At the ωB97X-V level, the gas-phase ligand exchange Ru(Me-amd)2(CO)2 + SiH2I2 → Ru(Me-amd)I(CO)2 + SiH2IN(C(CH3)(NCH3))(CH3) (Me-amd: N,N'-dimethylacetamidinate) shows a r(Ru–I) for the bond formed in the first product of 2.64 Å, a Ru–I Mayer bond order in the first product (new bond) of 0.97 and a q_Hirshfeld(Ru) in product 1 of 0.40 e.